B2 HfIr in Pm-3m; rVV10 (remark: doubtful); N(E) within ~0.2 eV of EF: 1.020 states/eV per atom; ⟨vF⟩: 4.977 10⁵ m/s
monoclinic V2Ti2Si3Ge in Pm; PBE; N(E) within ~0.2 eV of EF: 0.719 states/eV per atom
HfZrAlN3 in P3m1; SCAN; N(E) within ~0.2 eV of EF: 0.148 states/eV per atom
hexagonal Mo2CrTaN4 in P-6m2; PBEsol; N(E) within ~0.2 eV of EF: 0.466 states/eV per atom
rhombohedral AgOsS3 in R3c, under biaxial strain of -1% in the (0001) plane; revPBE; N(E) within ~0.2 eV of EF: 0.673 states/eV per atom
FeCr2Se4 in C2/m, +1.5% biaxial strain in the (010) plane; r²SCAN; N(E) within ~0.2 eV of EF: 0.828 states/eV per atom; strain energy: 4.349 meV per atom; average in-plane normal stress (+ tensile, − compressive): 2.789 GPa
tetragonal NiCoFeTi in P4mm; WC; N(E) within ~0.2 eV of EF: 0.897 states/eV per atom; ⟨vF⟩: 1.922 10⁵ m/s; spin polarization near the Fermi level: -56.41 %; maximum local spin moment: 2.064 μB
Ga3Te in Fm-3m; PW91; N(E) within ~0.2 eV of EF: 0.604 states/eV per atom
Nb6BiSb in Pm-3, -0.5% biaxial strain in the (001) plane; PBEsol (remark: doubtful); N(E) within ~0.2 eV of EF: 0.443 states/eV per atom
bcc indium; LDA; N(E) within ~0.2 eV of EF: 0.455 states/eV per atom; ⟨vF⟩: 15.23 10⁵ m/s
PtCoNiSi6 in Imm2; PBE; N(E) within ~0.2 eV of EF: 0.167 states/eV per atom
tetragonal PtRuHfSi2 in I-4m2; MS2; N(E) within ~0.2 eV of EF: 0.338 states/eV per atom
tetragonal dicobalt arsenide in P4/nmm; PBEsol; N(E) within ~0.2 eV of EF: 1.273 states/eV per atom; spin polarization near the Fermi level: -55.97 %; maximum local spin moment: 0.525 μB
hexagonal MoTaSe2Te2 in P-6m2, under biaxial strain of +1.2% in the (0001) plane; vdW-DF-cx; N(E) within ~0.2 eV of EF: 0.690 states/eV per atom
tetragonal NbTaN in P4/nmm, under biaxial strain of -2% in the (110) plane; PBEsol; N(E) within ~0.2 eV of EF: 0.500 states/eV per atom; strain energy: 18.39 meV per atom; average in-plane normal stress (+ tensile, − compressive): -12.07 GPa
hexagonal SnAuNd in P63mc; PBEsol; N(E) within ~0.2 eV of EF: 2.109 states/eV per atom; spin polarization near the Fermi level: 87.67 %; maximum local spin moment: 3.061 μB
cubic lanthanum monoselenide in Fm-3m, same cell size and shape as LaS; LDA; N(E) within ~0.2 eV of EF: 0.503 states/eV per atom; ⟨vF⟩: 7.845 10⁵ m/s; Voigt–Reuss–Hill shear modulus: 41.71 GPa; Young's modulus E in the Hill approximation: 113.1 GPa; elastic stiffness coefficient c11: 332.6 GPa; elastic stiffness coefficient c12: 30.64 GPa
NiPbS2 in P-3m1; RPBE; N(E) within ~0.2 eV of EF: 0.564 states/eV per atom; ⟨vF⟩: 4.436 10⁵ m/s
monoclinic Ir2PdPtSi4 in Pm; LAK; N(E) within ~0.2 eV of EF: 0.132 states/eV per atom
cubic InCu2Ag in F-43m, pressurized to 2 GPa; LDA; N(E) within ~0.2 eV of EF: 0.267 states/eV per atom; ⟨vF⟩: 12.84 10⁵ m/s
rhombohedral SnCdPAs in R3m, uniaxial [0001] strain of -2.4%; PBEsol; N(E) within ~0.2 eV of EF: 0.224 states/eV per atom; ⟨vF⟩: 3.672 10⁵ m/s; strain energy: 3.657 meV per atom; uniaxial stress (tension positive): -1.751 GPa
Ca3VCAs2 in P-6m2; PBEsol; N(E) within ~0.2 eV of EF: 0.582 states/eV per atom; spin polarization near the Fermi level: 22.22 %; maximum local spin moment: 1.875 μB
tetragonal Co2SmGe2 in I4/mmm, under biaxial strain of -2.4% in the (001) plane; PBEsol; N(E) within ~0.2 eV of EF: 1.909 states/eV per atom; spin polarization near the Fermi level: 74.80 %; maximum local spin moment: 5.375 μB; strain energy: 12.19 meV per atom; average in-plane normal stress (+ tensile, − compressive): -5.035 GPa
rhombohedral GaKBr3 in R3c; revPBE+D3(BJ); N(E) within ~0.2 eV of EF: 0.203 states/eV per atom
orthorhombic NbWO4 in Cmmm, pressurized to 4 GPa; PBEsol; N(E) within ~0.2 eV of EF: 0.507 states/eV per atom
hexagonal Au6CSi2 in P-62m, pressurized to 16 GPa; PW91; N(E) within ~0.2 eV of EF: 0.398 states/eV per atom
cubic trizinc diantimonide in Pn-3m; SCAN (remark: doubtful); N(E) within ~0.2 eV of EF: 0.250 states/eV per atom
tetragonal NiCo2Fe in P4/mmm, same cell size and shape as FePt2Ni; PBEsol; N(E) within ~0.2 eV of EF: 1.164 states/eV per atom; spin polarization near the Fermi level: -69.95 %; maximum local spin moment: 2.896 μB
orthorhombic CuIr in Cmmm, same cell size and shape as CoCu; PBEsol; N(E) within ~0.2 eV of EF: 0.856 states/eV per atom; ⟨vF⟩: 4.409 10⁵ m/s
monoclinic CrMoW2N4 in Cm, under biaxial strain of +1.5% in the (100) plane; PBEsol (remark: doubtful); N(E) within ~0.2 eV of EF: 0.504 states/eV per atom
tetragonal TiCsICl2 in P4/mmm, uniaxial [100] strain of -0.75%; PBEsol; N(E) within ~0.2 eV of EF: 0.747 states/eV per atom; spin polarization near the Fermi level: 100 %; maximum local spin moment: 1.555 μB; strain energy: 0.119 meV per atom; uniaxial stress (tension positive): -0.199 GPa
orthorhombic Hf2TiSi6 in C222; LDA; N(E) within ~0.2 eV of EF: 0.377 states/eV per atom